Crystal	Symmetry	Theory	Remark	Result	expt.
EuZnSn	P63mc	r²SCAN+rVV10	-	site magnetic moment (max.) 6.82 Bohr magnetons; spontaneous magnetization 1.12 T; magnitude of the spin polarization at the Fermi level 79 %; energy change from FM to the most stable non-FM ordering 13 meV per magnetic atom	-
Gd₂Zn₆Ge₃	P6̄2m	DFT-PBE	-	elastic shear modulus 48.2 GPa; Young's modulus (Y) 119 GPa	-
TlGaSe2	I4/mcm	r²SCAN+rVV10	-	density 6.94 g cm⁻³; formation energy with respect to competing phases -81 meV atom⁻¹; cohesive energy of the solid 3.37 eV per atom	density 6.72 g/cm³ (TlSe type, high-pressure form II, directly measured density)
K₂SiTe₃	C2/m	DFT-HSE06	-	calculated minimum direct energy gap 1.65 eV	-
LiEu₂CuSb₂	P6̄m2	DFT-r2SCAN	-	incompressibility 45 GPa	-
Sm₂O₂Te	I4/mmm	DFT-PBE	4f levels left out	calculated band gap Eg 1.42 eV	-
Li₈GdAg	Imma	a learned potential, on a structure that the potential relaxed and DFT didn't	-	V_MLIP (MLIP-relaxed geometry, not DFT-relaxed) 20.67 Å3/atom; ΔEf with both energy and relaxation from an ML potential instead of DFT 0.015 eV per atom; ML-potential decomposition energy (negative if stable, structure relaxed by the potential and not by DFT) 62 meV atom⁻¹	-
BeTe	F-43m	AFQMC on cohesion (against r²SCAN+rVV10)	-	auxiliary-field quantum Monte Carlo correction to the cohesive energy -0.17 eV per atom	-
FeCo2Ir5	Immm	DFT-r2SCAN	-	site magnetic moment (max.) 3.16 Bohr magnetons; spontaneous magnetization 0.00 T; magnitude of the spin polarization at the Fermi level 0.0 %; energy change from FM to the most stable non-FM ordering -79.1 meV per magnetic atom	-
LiMnCl₃	C2/m	r²SCAN+U	-	calculated band gap Eg 4.30 eV	-
CsAg₂As	P4/nmm	r²SCAN+rVV10	-	formation energy -0.29 eV per atom	-
TaSiCl₈	Pm	r²SCAN+rVV10	-	density 3.13 g cm⁻³; formation energy with respect to competing phases 14 meV atom⁻¹; cohesive energy of the solid 3.92 eV per atom	-